According to DFT (PBEsol), ZnNaRbF6 (P312) (remark: doubtful: a missing or small moment may come from starting with too little spin, or none) has a formation energy of -1.9 eV per atom. At the DFT (PBEsol) level, Al4Cu2NiCoPt2 (Cm) shows a formation energy of -0.5 eV per atom. According to r2SCAN+D3(BJ)-ATM, Sc2RbF7 (Cmmm) has a formation energy of -4.1 eV per atom. According to DFT (PBEsol), WTa (Pmm2) has a formation energy of 0.1 eV per atom. At the DFT (r2SCAN) level, WTaZr8 (P-1) shows a formation energy of 0.1 eV per atom. According to DFT (r2SCAN), Zn3Au2Sc3 (P-62m) has a formation energy of -0.5 eV per atom. At the DFT (PBEsol) level, AgHf3 (P4/mmm) shows a formation energy of -0.1 eV per atom. At the RPA@r2SCAN level, TiPtS2Se2 (P3m1) shows a formation energy of -0.9 eV per atom. At the r2SCAN-L level, Hf4SbC2As (P-6m2) shows a formation energy of -0.9 eV per atom. According to MS-PBEl, NbSi3CGe3 (R3m) (remark: doubtful: it includes the strain energy of another functional's geometry) has a formation energy of 0.3 eV per atom. According to DFT (PBEsol), AlNi2Er2 (Immm) has a formation energy of -0.5 eV per atom. According to DFT (PBEsol), Ba2Cd6BiSb (Amm2) has a formation energy of -0.4 eV per atom. At the WC level, Pb2SnSiAs4 (I-4) (remark: doubtful: it includes the strain energy of another functional's geometry) shows a formation energy of 0.1 eV per atom. According to DFT (r2SCAN), Ga3Al3P2Bi4 (P3m1) has a formation energy of -0.1 eV per atom. According to vdW-DF3-opt2, Al2Se2Te (Immm) has a formation energy of -0.6 eV per atom. According to DFT (PBEsol), Al2InP2As (I-4m2) has a formation energy of -0.4 eV per atom. At the vdW-DF-cx level, HfSn2Se6 (R-3) shows a formation energy of -0.7 eV per atom. According to DFT-LDA, Sn7Ge (I-42m) (remark: doubtful: it includes the strain energy of another functional's geometry) has a formation energy of 0.0 eV per atom. At the DFT (r2SCAN) level, Ca3STe2 (P-3m1) shows a formation energy of -2.1 eV per atom. According to DFT (PBEsol), Al3AsSb2 (P3m1) has a formation energy of -0.2 eV per atom. According to DFT (PBEsol), Ni3Mo (P63/mmc) has a formation energy of -0.1 eV per atom. According to DFT (r2SCAN), Mg2Rb2AsSb (P4mm) has a formation energy of -0.8 eV per atom. At the DFT (r2SCAN) level, Al2Ga2P3N (P3m1) shows a formation energy of -0.5 eV per atom. At the hybrid DFT (HSE06) level, AgSr2LiO4 (P4/mmm) shows a formation energy of -1.8 eV per atom.